| Crystal | Symmetry | Functional | Result |
|---|---|---|---|
| Ti2Cu2Zn | Cmmm | r2SCAN | unscreened intraband plasma energy 4.73 eV; lowest unscreened intraband plasma energy over electric-field directions 2.88 eV; energy of the lowest plasmon mode 14.39 eV; plasmonic quality factor −ε1/ε2 at 633 nm 0.31; αs (opaque sample) 39 %; visible light transmittance of a 10 nm film 23 % |
| Sc4Pt3Al16 | P4/mmm | r2SCAN | unscreened intraband plasma energy 3.14 eV; lowest unscreened intraband plasma energy over electric-field directions 2.19 eV; energy of the lowest plasmon mode 16.16 eV; αs (opaque sample) 43 %; visible light transmittance of a 10 nm film 18 %; width of the energy range where the principal components of Re ε differ in sign 0.00 eV |
| LuCuAs2 | P4/nmm | r2SCAN | unscreened intraband plasma energy 5.41 eV; lowest unscreened intraband plasma energy over electric-field directions 1.39 eV; energy of the lowest plasmon mode 17.52 eV; αs (opaque sample) 45 %; visible light transmittance of a 10 nm film 36 %; width of the energy range where the principal components of Re ε differ in sign 0.90 eV |
| Cu2Si2AsP3 | C2 | r2SCAN | unscreened intraband plasma energy 3.64 eV; energy of the lowest plasmon mode 18.04 eV; αs (opaque sample) 55 %; visible light transmittance of a 10 nm film 77 %; width of the energy range where the principal components of Re ε differ in sign 0.00 eV; average imaginary part of the interband relative permittivity (800–2500 nm) 15 |
| Yb2Ni12P7 | P-6 | r2SCAN | unscreened intraband plasma energy 2.26 eV; lowest unscreened intraband plasma energy over electric-field directions 1.76 eV; energy of the lowest plasmon mode 19.51 eV; plasmonic quality factor −ε1/ε2 at 633 nm 0.15; αs (opaque sample) 45 %; visible light transmittance of a 10 nm film 33 % |
| MgAu8Zn2 | C2/m | r2SCAN | unscreened intraband plasma energy 6.63 eV; lowest unscreened intraband plasma energy over electric-field directions 6.21 eV; plasmonic quality factor −ε1/ε2 at 633 nm 1.6; αs (opaque sample) 22 %; visible light transmittance of a 10 nm film 35 %; width of the energy range where the principal components of Re ε differ in sign 0.00 eV |
| Ti6AlSn | P-6m2 | r2SCAN | unscreened intraband plasma energy 2.40 eV; lowest unscreened intraband plasma energy over electric-field directions 2.08 eV; energy of the lowest plasmon mode 16.96 eV; αs (opaque sample) 42 %; visible light transmittance of a 10 nm film 21 %; width of the energy range where the principal components of Re ε differ in sign 0.00 eV |
| TaNb3Ru4 | P4/mmm | r2SCAN | unscreened intraband plasma energy 5.52 eV; lowest unscreened intraband plasma energy over electric-field directions 5.02 eV; energy of the lowest plasmon mode 10.36 eV; αs (opaque sample) 39 %; visible light transmittance of a 10 nm film 16 %; width of the energy range where the principal components of Re ε differ in sign 0.00 eV |